First-principles data

When the (11-20) surface plane of hafnium vanadium indium carbide HfV3In2C2 (space group P3m1, No. 156) (7.6 Å thick film) is calculated with HISS, the N(E) within ~0.2 eV of EF is 0.322 states/eV per atom.

When TiTaNi2Al4 intermetallic (space group Pmm2, No. 25) is calculated with PBEsol, the calculated E_gap is 0.00 eV.

When cubic Mg2Si is calculated with PBEsol, the unit cell dimension a is 6.326 Å. As measured, Mg2Si (Fm-3m) has a = 6.338 Å (cubic).

When a neutral As-on-Al antisite (site 4 of 6) in Al6As5Sb (space group P3m1, No. 156) (48 atoms per supercell, pure elements as reference) is calculated with PBEsol, the ΔEf is 2.10 eV.

When Ir2Co3PtAl2 intermetallic (space group Pmmm, No. 47) is calculated with HSE06, the net spin moment is 0.85 μB/atom.

When As substituting for Si (site 3 of 3) in Ca2RhPt3Si4 (space group C222) (1 in 12) is calculated with r2SCAN, the N(E) within ~0.4 eV of EF is 0.373 states/eV per atom.

When a neutral Al-on-Ca antisite in CaPt4Al6 intermetallic (space group P-6m2, No. 187) (66 atoms per supercell, pure elements as reference) is calculated with BEEF-vdW (remark: doubtful: it includes the strain energy of another functional's geometry), the ΔEf is 2.53 eV.

When a Mn atom occupying a Co lattice site in Co2CaBP (space group I4mm, No. 107) (1 of 10 replaced) is calculated with optB88-vdW (remark: doubtful: it includes the strain energy of another functional's geometry), the energy of substitution is 0.28 eV.